When the reaction O-H* + InMe2Cl → O-InMeCl* + CH4 (first ligand exchange) on hydroxylated bixbyite In2O3(111), with 3.4 bridging OH per nm² (1.78 nm² cell) is calculated with ωB97M-V//r2SCAN+rVV10 (remark: not checked against measurements), the adsorption energy before reaction (negative if bound) is -2.21 eV, the E$_{rxn}$ (separated products vs. separated reactants) is -2.09 eV, the product-complex energy relative to the separated reactants (products adsorbed, not yet desorbed) is -2.21 eV and the desorption energy E$_{des}$ (gaseous product) is 0.12 eV. When an O atom (bonded to 1 In, 1 Ga and 2 Zn; 2.91 Å from the defect) at interstitial H (charge -1; as a hydroxyl; nearest metals Ga at 2.3 Å, Ga at 2.5 Å, Ga at 2.6 Å, Zn at 2.6 Å and In at 2.6 Å) in amorphous In-Ga-Zn oxide (In:Ga:Zn = 2:1:2) is calculated with LAK on r2SCAN geometries (remark: such values missed their lab check; a learned potential made the glass; metals trap two of the electrons, and in HSE06 such forms are almost never as stable as charge +1; includes a lasting rearrangement of the glass; the sign means little, as η is near 1), the nuclear quadrupole coupling constant C_Q of ¹⁷O is 3.70 MHz.